Calculated properties

wurtzite AlN containing 16.7 at.% boron relative to total cations, (0001) film at -2% biaxial strain, one quasi-random Al40B8N48 cell, single domain / r2SCAN+rVV10 (remark: this method missed its lab check; linear only in small strains; functionals disagree widely) / d33,eff of a clamped film along the film normal: -2.59 pm/V
Ca/Zr co-substituted wurtzite AlN with cation-site fractions of 16.7% Ca and 16.7% Zr, (0001) film at 0% biaxial strain, one quasi-random Al32Ca8Zr8N48 cell, single domain / r²SCAN (remark: the same calculation in r2SCAN+rVV10 missed its lab check) / d33,eff of a clamped film along the film normal: 7.58 pm/V
wurtzite Al0.67Sc0.33N containing 8.33 at.% lanthanum relative to total cations, (0001) film at +1% biaxial strain, one quasi-random Al28Sc16La4N48 cell, single domain / r²SCAN (remark: the same calculation in r2SCAN+rVV10 missed its lab check) / d33,eff of a clamped film along the film normal: 13.01 pm/V
Zn/Zr co-substituted wurtzite GaN with cation-site fractions of 8.33% Zn and 8.33% Zr, (0001) film at -2% biaxial strain, one quasi-random Ga40Zn4Zr4N48 cell, single domain / PBEsol (remark: the same calculation in r2SCAN+rVV10 missed its lab check) / d33,eff of a clamped film along the film normal: 2.28 pm/V
polar orthorhombic (Pca21) ZrO2, (101) film at -1% biaxial strain, single domain, axis 1 the long one and 3 along the polarization as counted from fluorite / LDA (remark: not checked against measurements) / d33,eff of a clamped film along the film normal: -4.27 pm/V
Pca2₁ HfO2 with 6.25% Ce on the cation sites, (111) film at +3% biaxial strain, one quasi-random Hf30Ce2O64 cell, single domain, axis 1 the long one and 3 along the polarization as counted from fluorite / r²SCAN (remark: not checked against measurements; functionals disagree widely) / d33,eff of a clamped film along the film normal: -1.37 pm/V
polar orthorhombic (Pca21) Hf0.5Zr0.5O2 with Y on 6.25% of the cation sites and compensating vacancies on 1.56% of the O sites, (001) film at +2% biaxial strain, one quasi-random Hf15Zr15Y2O63 cell, single domain, axis 1 the long one and 3 along the polarization as counted from fluorite / r2SCAN+rVV10 (remark: not checked against measurements) / d33,eff of a clamped film along the film normal: -5.80 pm/V
Pca2₁ HfO2 with 12.5% Ce on the cation sites, (111) film at 0% biaxial strain, one quasi-random Hf28Ce4O64 cell, single domain, axis 1 the long one and 3 along the polarization as counted from fluorite / PBEsol (remark: not checked against measurements) / d33,eff of a clamped film along the film normal: -2.03 pm/V
Zn/Ti co-substituted wurtzite GaN with cation-site fractions of 16.7% Zn and 16.7% Ti, (0001) film at 0% biaxial strain, one quasi-random Ga32Zn8Ti8N48 cell, single domain / PBEsol (remark: the same calculation in r2SCAN+rVV10 missed its lab check) / d33,eff of a clamped film along the film normal: 3.16 pm/V
wurtzite GaN containing 8.33 at.% gadolinium relative to total cations, (0001) film at -2% biaxial strain, one quasi-random Ga44Gd4N48 cell, single domain / LDA (remark: the same calculation in r2SCAN+rVV10 missed its lab check) / d33,eff of a clamped film along the film normal: 1.96 pm/V
Mg/Hf co-substituted wurtzite AlN with cation-site fractions of 8.33% Mg and 8.33% Hf, (0001) film at +2% biaxial strain, one quasi-random Al40Mg4Hf4N48 cell, single domain / r²SCAN (remark: the same calculation in r2SCAN+rVV10 missed its lab check) / d33,eff of a clamped film along the film normal: 9.53 pm/V
wurtzite ZnO containing 8.33 at.% calcium relative to total cations, (0001) film at 0% biaxial strain, one quasi-random Zn44Ca4O48 cell, single domain / r²SCAN (remark: the same calculation in r2SCAN+rVV10 missed its lab check) / d33,eff of a clamped film along the film normal: 7.74 pm/V